DFT results

| Formula | Case | Functional | Remark | Result |
|---|---|---|---|---|
| aqueous conversion of [Fe(C6H5O7)(H2O)3]⁻ (octahedral, quintet, ligand bound by 1 alcohol OH and 2 carboxyl O, protonated at coordinated alcohol O) to [Fe(C6H5O7)(H2O)2]⁻ (trigonal bipyramidal, quintet, ligand bound by 1 alcohol OH and 2 carboxyl O, protonated at coordinated alcohol O) | balanced by liquid water; ligand, in any protonation state: citrate | PBE0-D3(BJ)/SMD//B3LYP-D4 with no outer waters | not checked against measurements | standard free energy change ΔG° at 25 °C 10.4 kJ/mol |
| aqueous half-reaction [RuF(OH)4(H2O)]⁻ + e⁻ ⇌ [RuF(OH)4(H2O)]²⁻ | - | LC-ωPBE-D3(BJ)/SMD//B3LYP-D4 with no outer waters and a literature proton hydration energy | the same calculation in ωB97M-V/SMD missed its lab check; the method's mean absolute error on like measurements is 0.44 V | standard half-cell reduction potential versus SHE -0.50 V |
| one Sn atom filling a single Ta vacancy 3.3 Å beneath the Si-terminated (10-12) facet of TaSi<sub>2</sub> | - | RPBE on rescaled rev-vdW-DF2 geometries | the same calculation in rev-vdW-DF2 missed its lab check on pure metals; metastable, as a structure with a displaced host atom lies lower | energy to substitute tin for tantalum, with solid α-tin and solid tantalum as reservoirs 4.30 eV |
| the reaction CHNH* → CH* + NH* on Al-terminated γ-TiAl(110) | - | rev-vdW-DF2 | - | transition-state C–N bond length for the bond being broken 1.82 angstrom; magnitude of the TS imaginary frequency with the slab atoms held fixed 532 1/cm; net QTAIM charge on the adsorbate in the transition state -2.41 e; E<sub>ZPE</sub>(TS) − E<sub>ZPE</sub>(IS) -0.06 eV |
| an isolated pair of neutral Li and Fe atoms | lowest electronic state found, spin-unrestricted | scalar-relativistic MP2 | unlike r2SCAN's | net number of unpaired electrons at 1.1 Å 1; net number of unpaired electrons at 1.2 Å 1 |
| Ta(NtBu)(NEt2)3 adsorbed on amorphous Si3N4 with 4.3 NH2 and 4.3 NH per nm² | molecular adsorbate, areal density 0.43 nm⁻² | r²SCAN+rVV10 | one small patch, and a learned potential made the glass; the surface is metastable, as it has a lower form | shortest nonbonded Ta···H distance between adsorbate Ta and surface H 3.12 angstrom; largest Ta-N bond length change upon adsorption 0.015 angstrom |
| Pca2_1 Hf<sub>0.5</sub>Zr<sub>0.5</sub>O<sub>2</sub> (001) slab in vacuum (4 cation layers) | polar axis ∥ c, alternating Hf/Zr planes, relaxed in-plane cell, as-cut areas, clean, +/− faces from as-cut P | LDA on r²SCAN+rVV10 geometries | not checked against measurements | relative energy of the parent bulk polymorph, referenced to bulk monoclinic P21/c 43.9 meV per cation |
| C interstitial at the Σ3 (111)[1-10] symmetric tilt grain boundary in CsCl-type RhAl | one solute per 0.61 nm² of boundary area | DFT (PBEsol) | not checked against measurements; the fracture surfaces are metastable | Rice-Wang strengthening energy per solute atom (positive = strengthening, negative = embrittling), solute in its most stable site on either fracture surface -1.14 eV |
| glassy InGaZnO<sub>4</sub> | Ga atom (neighbours O at 1.79, 1.83 and 1.88 Å; H at 1.64 Å; nearest metal Ga at 2.94 Å; 1.64 Å from the defect) at an O vacancy holding one H (charge -1; as H on metal; the missing O was bonded to 1 In, 2 Ga and 1 Zn; nearest metals Zn at 1.8 Å, Ga at 2.2 Å, Ga at 2.4 Å, In at 2.5 Å and Ga at 2.9 Å) | DFT (r2SCAN) | not checked against measurements; a learned potential made the glass; it may ionize in a larger cell; metals trap two of the electrons, and in HSE06 such forms are almost never as stable as charge +1; includes a lasting rearrangement of the glass; without the cell's charged background, about 0.2 eV higher per unit of positive charge; with the core hole its sign may differ | Ga 1s binding energy shift in the initial-state approximation, relative to the Ga mean in the pristine film 0.22 eV; initial-state Ga 1s core-level binding energy shift relative to the same atom in the defect-free structure 0.07 eV |
| aqueous species WO<sub>3</sub>(H<sub>2</sub>SiO<sub>4</sub>)²⁻ | distorted trigonal bipyramidal, singlet, ligand bound by 2 O, protonated at O ×2; ligand, in any protonation state: silicate | B3LYP-D4/C-PCM with no outer waters | - | shortest W–O(ligand) bond length 2.048 angstrom; longest bond length from W to the ligand's O 2.229 Å; shortest bond length from W to oxo 1.772 Å; longest bond length from W to oxo 1.779 Å |
| (101) surface of α-cristobalite SiO<sub>2</sub> with a single-silanol density of 4.9 nm⁻² | etch step (*O)3SiH + HF(g) → (*O)2SiHF + *OH (HF breaking the Si-O back bond), 1.63 nm² supercell | r²SCAN+rVV10 | not checked against measurements | reactant adsorption energy (negative if bound) -0.69 eV; energy change on forming the product from the separated reactants -0.02 eV; energy of reaction from isolated reactants to product at the most favorable site sampled -0.47 eV |
| gaseous SiEtF⁻ | doublet, anion of: ethylfluorosilicon | ωB97X-D3(BJ) | - | net atomic charge of silicon in the Hirshfeld scheme -0.34 e; q<sub>Hirshfeld</sub>(Et) -0.35 e; net atomic charge of fluorine in the Hirshfeld scheme -0.30 e; Hirshfeld spin population on the Si atom 0.81; Hirshfeld spin population on the ethyl ligand 0.14; Hirshfeld spin population on the F atom 0.06 |
| the gas-phase dissociative ionization e⁻ + SeH(NMe2) → SeH + NMe2⁺ + 2 e⁻ | - | PBE0-D3(BJ)//ωB97X-D3(BJ) | not checked against measurements; a ground state's spin is unsure; the ion is taken intact, though it has a lower isomer | E<sub>th</sub> (thermochemical, 0 K) 10.63 eV |
| Si(100)-(2×1):Cl with one Cl per dimer atom | etch step (*O)2(*SiCl)SiCl + HCl(g) → (*O)(*SiCl)SiCl2 + *OH (HCl breaking the Si-O back bond; O inserted in two of its back bonds), 1.18 nm² supercell | transition-state theory on RPBE//r²SCAN+rVV10 | r2SCAN+rVV10 missed its lab check on barriers | decadic logarithm of the barrier-crossing frequency per vacant site in s⁻¹ from the gas at 1 Torr and 25 °C -30.4; decadic logarithm of the barrier-crossing frequency per vacant site in s⁻¹ from the gas at 1 Torr and 250 °C -16.3; decadic logarithm of the barrier-crossing frequency per vacant site in s⁻¹ from the gas at 1 Torr and 600 °C -8.6 |
| SiF<sub>3</sub> adsorbed on Si-terminated PtSi(011) (axes b < a < c) | - | RPBE//rev-vdW-DF2 | the same calculation in rev-vdW-DF2 missed its lab check | energy of formation from HF(g), SiH<sub>4</sub>(g) and H<sub>2</sub>(g) -3.95 eV |
| gaseous C2F5CN | name: pentafluoropropionitrile | B2GP-PLYP-D3(BJ)//ωB97X-D3(BJ) | not checked against measurements | electron affinity (adiabatic, anion much stretched) 0.43 eV; anion VDE (highly stretched anion) 2.93 eV |